Calculated properties

Within HSE, the B–B complex (B_N–B_N) in h-boron nitride (space group #194) (at the measured lattice, charge +1, spin 1/2, about Cs symmetry, nucleus: N with 3 B at 1.40 to 1.42 Å, 2.51 Å from the atom with the most spin) is found to have a ¹⁴N isotropic hyperfine coupling constant of 2.75 MHz, a ¹⁴N anisotropic hyperfine constant b (A∥ = a + 2b) of 4.42 MHz, a CQ(¹⁴N) of 1.45 MHz, an asymmetry parameter of the electric-field-gradient (EFG) tensor of 0.59, a net spin within the atom's Voronoi cell of 0.080 electrons and a spin-up minus spin-down s occupation in the atom's PAW sphere of 0.002 electrons.

Within PBEsol on HSE06 geometries, the Cd–Cd complex (Cd_Ga–Cd_Ga) in wurtzite gallium nitride (charge -1, spin 1/2, about Cs symmetry, nucleus: N with 2 Ga at 1.89 Å and 2 Cd at 2.19 Å, with the most spin) is found to have a ¹⁴N isotropic hyperfine coupling constant of 11.7 MHz, a ¹⁴N anisotropic hyperfine constant b (A∥ = a + 2b) of 17.8 MHz, a CQ(¹⁴N) of 2.26 MHz and a net spin within the atom's Voronoi cell of 0.377 electrons.

Within r2SCAN on HSE06 geometries, Ca on Al's site next to Sc on Al's site in wurtzite AlN (space group P63mc) (charge 0, spin 1/2, about C1 symmetry, nucleus: N with 4 Al at 1.86 to 1.90 Å, 2.79 Å from the atom with the most spin) (remark: in a test radical the isotropic part was over 25% off the all-electron value) is found to have a ¹⁴N isotropic hyperfine coupling constant of 4.50 MHz and a ¹⁴N anisotropic hyperfine constant b (A∥ = a + 2b) of 3.42 MHz.

Within PBEsol on HSE06 geometries, Ir on the Si site in beta-silicon nitride (charge -2, spin 1/2, about C1 symmetry, nucleus: N with 3 Si at 1.73 to 1.78 Å, 3.09 Å from the atom with the most spin) (remark: the ground state is unsure) is found to have a ¹⁴N isotropic hyperfine coupling constant of 14.0 MHz, a ¹⁴N anisotropic hyperfine constant b (A∥ = a + 2b) of 2.27 MHz, a CQ(¹⁴N) of -1.96 MHz and a net spin within the atom's Voronoi cell of 0.060 electrons.